Calculated properties

With harmonic transition-state theory on r2SCAN+rVV10//rev-vdW-DF2, we obtain for Ti(CH3)Cl3* + H* → Ti(CH3)Cl2* + HCl* over the Al-terminated γ-TiAl (110) surface (remark: the same calculation in rev-vdW-DF2 missed its lab check on barriers; the energy of spin polarization is rev-vdW-DF2's; the slab's lower magnetic state isn't used) a log10 of the forward rate constant in s⁻¹ (200 °C, per site at unit coverages) of -10.6, a log10 of the forward rate constant in s⁻¹ (300 °C, per site at unit coverages) of -6.2, a log10 of the forward rate constant in s⁻¹ (400 °C, per site at unit coverages) of -3.1 and a log10 of the backward rate constant in s⁻¹ (300 °C, per site at unit coverages) of 11.8.